1. tetragonal NiPd2Si6 [I4/mmm], same cell size and shape as Co2NiSi6: GGA-PBE density of states within about 0.2 eV of the Fermi level 0.279 states/eV per atom
2. rhombohedral Bi2FeO6Ru [R3], (0001) plane strained biaxially by -1.2%: GGA-PBEsol density of states within about 0.2 eV of the Fermi level 0.675 states/eV per atom, spin polarisation near the Fermi level 24.85 %, largest spin moment on one atom 3.594 μB, energy relative to the unstrained cell 2.519 meV/atom, mean in-plane stress, positive in tension -2.657 GPa
3. orthorhombic CuInO6Sn2 [Pmm2]: r²SCAN density of states within about 0.2 eV of the Fermi level 0.188 states/eV per atom, spin polarisation near the Fermi level -81.19 %, largest spin moment on one atom 0.179 μB
4. orthorhombic Ru3Si3VZr2 [Amm2]: GGA-PBE density of states within about 0.2 eV of the Fermi level 0.642 states/eV per atom, spin polarisation near the Fermi level 17.74 %, largest spin moment on one atom 0.872 μB
5. trigonal CrCuSeTe [P3m1], ε_[0001] = +0.8%, uniaxial: GGA-PBEsol density of states within about 0.2 eV of the Fermi level 0.272 states/eV per atom, mean Fermi velocity 3.292 10⁵ m/s, spin polarisation near the Fermi level 67.93 %, largest spin moment on one atom 2.927 μB, energy relative to the unstrained cell 0.177 meV/atom
6. hexagonal Ni2In [P63/mmc]: revPBE (remark: doubtful) density of states within about 0.2 eV of the Fermi level 0.713 states/eV per atom
7. Hf2CS MAX phase [P63/mmc]: GGA-PBEsol (remark: doubtful) density of states within about 0.2 eV of the Fermi level 0.181 states/eV per atom
8. trigonal In3STe2 [P-3m1], (0001) plane strained biaxially by +1.5%: WC density of states within about 0.2 eV of the Fermi level 0.452 states/eV per atom
9. BePbSTe [R3m]: DFT-LDA (remark: doubtful) density of states within about 0.2 eV of the Fermi level 0.265 states/eV per atom
10. rock-salt HfC [Fm-3m], +2.25% shear strain between [001] and [110]: vdW-DF2 density of states within about 0.2 eV of the Fermi level 0.142 states/eV per atom, energy relative to the unstrained cell 3.441 meV/atom, shear stress 3.699 GPa
11. tetragonal CaMnSe3 [I4/m]: GGA-PBEsol (remark: not the ground state; doubtful: the cell's symmetry or starting geometry may have kept it from a lower structure) density of states within about 0.2 eV of the Fermi level 0.339 states/eV per atom, largest spin moment on one atom 3.311 μB
12. Rh, under an applied pressure of 3 GPa: DFT-LDA density of states within about 0.2 eV of the Fermi level 1.203 states/eV per atom, mean Fermi velocity 6.490 10⁵ m/s
13. rhombohedral ordered Hf0.5Zr0.5N [R-3m], (0001) plane strained biaxially by -2.25%: PW91 density of states within about 0.2 eV of the Fermi level 0.298 states/eV per atom, mean Fermi velocity 8.213 10⁵ m/s, energy relative to the unstrained cell 18.38 meV/atom, mean in-plane stress, positive in tension -11.12 GPa
14. tetragonal AsCe2GaSb4 [I4mm], (001) plane strained biaxially by -3.6%: GGA-PBEsol density of states within about 0.2 eV of the Fermi level 0.955 states/eV per atom, energy relative to the unstrained cell 28.09 meV/atom, mean in-plane stress, positive in tension -5.424 GPa
15. orthorhombic ordered W0.5Mo0.5 [Cmmm], under biaxial strain of +1.5% in the (010) plane, other dimensions fixed: LAK density of states within about 0.2 eV of the Fermi level 0.444 states/eV per atom, mean Fermi velocity 7.789 10⁵ m/s, mean in-plane stress, positive in tension 8.788 GPa
16. cubic HfO6RuSn2 [Fm-3m]: GGA-PBE density of states within about 0.2 eV of the Fermi level 0.297 states/eV per atom, spin polarisation near the Fermi level -90.80 %, largest spin moment on one atom 1.375 μB
17. GaSb, isolated sheet, same cell size and shape as AlSb: GGA-PBEsol (remark: doubtful) density of states within about 0.2 eV of the Fermi level 0.426 states/eV per atom
18. hexagonal NiSi [P63/mmc]: GGA-PBE density of states within about 0.2 eV of the Fermi level 0.447 states/eV per atom, mean Fermi velocity 7.138 10⁵ m/s, energy relative to the Pnma structure 97.36 meV/atom
19. tetragonal C3NbTaTi [I4mm], ε_[110] = -0.5%, uniaxial: r²SCAN+rVV10 density of states within about 0.2 eV of the Fermi level 0.317 states/eV per atom
20. orthorhombic GeSc [Cmcm]: PBE+SOC density of states within about 0.2 eV of the Fermi level 0.519 states/eV per atom, mean Fermi velocity 4.341 10⁵ m/s
21. HfZr4C2P3 [R-3m]: GGA-PBE density of states within about 0.2 eV of the Fermi level 0.347 states/eV per atom
22. NaCl-type LaSb, (001) plane strained biaxially by +2%: vdW-DF2 (remark: doubtful) density of states within about 0.2 eV of the Fermi level 0.085 states/eV per atom
23. rhombohedral AsBInP [R3m]: MS2 density of states within about 0.2 eV of the Fermi level 0.201 states/eV per atom, mean Fermi velocity 3.990 10⁵ m/s
24. orthorhombic N3TaVW [Amm2], +2.4% strain along the [001] axis, no transverse cell relaxation: r²SCAN density of states within about 0.2 eV of the Fermi level 0.445 states/eV per atom, energy relative to the unstrained cell 11.16 meV/atom, uniaxial stress, positive in tension 14.89 GPa